DFT results

[DFT-PBEsol] Pb2CrWO6 [Fm-3m], +1.6% uniaxial strain along [110]: net magnetic moment μ = 0.20 μB/atom
[DFT-r2SCAN] Sc3IrO6 [R-3], +1% biaxial strain in the (0001) plane, other dimensions held (remark: doubtful): strain energy = 2.691 meV per atom
[SOGGA] Sc2Ni2Zn [Immm]: N(E) within ~0.2 eV of EF = 0.633 states/eV per atom
[SevenNet-0 (machine-learned potential)] Rh3Mg2In [P4/mmm], on the lattice of Rh3Zn2In: bulk modulus B0 = 194 GPa
[PBEsol+DMFT] Gd2Mo2O7 [C2/m]: max. long-lived d moment (PM state) = 0.502 Bohr magnetons, max. d-shell μ_inst = 1.678 Bohr magnetons
[r2SCANh] Ga3AlTeSe3 [P3m1]: calculated energy band gap = 1.54 eV
[HSE06+D3] TiSn2S3Se3 [R3], -2% uniaxial strain along [11-20]: lattice parameter a = 6.370 Å, unit cell dimension c = 18.59 Å, density ρ = 4.781 g/cm³, average nearest-neighbor distance = 2.503 Å, shortest center-to-vertex distance in the Se coordination polyhedron = 2.615 Å, largest Se–ligand distance in the first coordination shell = 2.669 Å
[r2SCAN+rVV10] TiZrSnS6 [R3]: calculated energy band gap = 0.59 eV
[rVV10] O [P42/mnm]: volume = 17.5 Å^3/atom
[PET-MAD-S 1.6 (machine-learned potential)] Ti2GeN [R-3m]: lowest optical-branch frequency at the BZ center (negative for an imaginary mode) = 131.1 cm-1
[r2SCAN+rVV10] NbNiSi3 [Cmmm], +0.8% uniaxial strain along [001]: volume = 14.2 Å^3/atom
[DFT-PBEsol] GdTe2 [P4/nmm], -1% uniaxial strain along [001]: net magnetic moment μ = 2.31 μB/atom